Computed values

Compound; System; Functional; Remark; Layer-averaged reaction energy per molecule [eV]; re-adsorption reaction energy of the least strongly bound molecule [eV]
bare W(110); full inhibitor layer of butylamine (bound by BuNH2 → C4H10N* + ½ H2), 1.48 nm² cell, 6.1 molecules per nm²; rev-vdW-DF2//r2SCAN+rVV10; "r2SCAN+rVV10 missed its lab check on layers' densities and losses; this form may be reached only by further steps"; -1.48; -0.93
amorphous HfO2 with 6.7 OH per nm²; full inhibitor layer of trimethoxy(propyl)silane (bound by Si(nPr)(OMe)3 + H* → SiC5H13O2* + CH4O), 1.19 nm² cell, 2.5 molecules per nm²; rev-vdW-DF2//r2SCAN+rVV10; "r2SCAN+rVV10 missed its lab check on layers' densities and losses; one patch of a glass that a learned potential made"; -0.71; -0.37
clean (0001) facet of Ru; full inhibitor layer of phenylphosphonic acid (bound by PhPO3H2 → PC6H6O3* + ½ H2), in-plane cell area 1.57 nm², areal density of 1.9 molecules/nm²; optB88-vdW//r2SCAN+rVV10; r2SCAN+rVV10 missed its lab check on layers' densities and losses; -3.66; -3.62
OH-terminated amorphous Al2O3 (7.2 OH nm⁻²); full inhibitor layer of HCOOH (bound by HCOOH + OH* → CHO2* + H2O), in-plane cell area 1.11 nm², areal density of 4.5 molecules/nm²; r2SCAN+rVV10; "this method missed its lab check on layers' densities and losses; one patch of a glass that a learned potential made; sensitive to the site; the slab has a lower form"; -0.40; -0.07